Simulation summary

With r2SCAN meta-GGA, we obtain for NbSnSb [Fmmm] a real part of the dielectric function at 633 nm of 16 and an ε2 at 633 nm of 23.
Calculations on HfRuPt2 [P4/mmm] with r2SCAN meta-GGA yield a dNN(Hf–Ru) of 2.77 Å and a first-neighbor distance r(Pt–Pt) of 2.77 Å.
With r2SCAN meta-GGA, we obtain for BaAuSn [Imm2] (remark: metallic, and in good metals electrons carry most of the heat) a κe (Wiedemann–Franz, 300 K) of 13 W/mK, a Pugh's ratio B/G of 1.82, a longitudinal sound velocity of 3.09 km/s, a speed of sound (transverse waves) of 1.74 km/s, an average acoustic velocity of 1.94 km/s, a characteristic Debye temperature Θ of 187 K and a minimum lattice thermal conductivity of 0.38 W/mK.
With r2SCAN meta-GGA, we obtain for Sr2Pd6Bi [C2/m] a mean ε2 over 800–2500 nm (interband only, no Drude term) of 31.
With r2SCAN meta-GGA, we obtain for Na3LiCe2O6 [C2/m] an electron effective mass along a of 15 m₀ and an electron effective mass along the b axis of 15 m₀.
With r2SCAN+rVV10 shifted to the HSE06 gap, we obtain for C5H6LiN3O3 [P2_1/c] an E_onset (direct absorption, α = 1/μm) of 3.74 eV, a calculated optical absorption onset relative to Eg of 0.13 eV, an E_onset (direct absorption, α = 10/μm) of 3.74 eV, a direct absorption coefficient at 589 nm of 0.00 per μm and a limiting efficiency of a 0.5-micrometre-thick solar cell based on the direct absorption spectrum of 0.4 %.
With r2SCAN meta-GGA, we obtain for BaCa2Au6 [Immm] a maximum ρλ over the transport axes of 26.2 ×10⁻¹⁶ Ω m².
Calculations on LaTa2O5N [Pc] with r2SCAN meta-GGA yield a La 5d orbital occupancy per atom of 1.1, a mean energy of the filled lanthanum 5d states measured from the valence band edge of -3.51 eV, a La 4f orbital occupancy per atom of 0.2, a mean energy of the filled lanthanum 4f states measured from the valence band edge of -2.43 eV, a Ta 5d orbital occupancy per atom of 2.4 and a mean energy of the filled tantalum 5d states measured from the valence band edge of -4.11 eV.
Calculations on K3HoBr6 [P2_1/c] with r2SCAN+rVV10 yield a mean K Bader volume of 22.0 Å3, a mean Ho Bader volume of 15.4 Å3 and a mean Br Bader volume of 43.5 Å3.
With r2SCAN meta-GGA, we obtain for MgPtGa2 [Cmcm] a ⟨q_Bader⟩(Mg) of 1.62 e, a ⟨q_Bader⟩(Pt) of -1.97 e and a ⟨q_Bader⟩(Ga) of 0.18 e.
Calculations on Rh with r2SCAN meta-GGA yield a ⟨q_Bader⟩(Rh) of 0.00 e.
With r2SCAN+rVV10, we obtain for the 119Sn Mössbauer spectrum of Cs3SnCl6 [P2_1/c] an isomeric shift of Sn referred to CaSnO3 or SnO2 of 2.72 mm/s, a QS(Sn) of -0.10 mm/s, a Vzz at the Sn nucleus of 1.20 ×10²¹ V/m² and an EFG asymmetry parameter η at the Sn site of 0.15.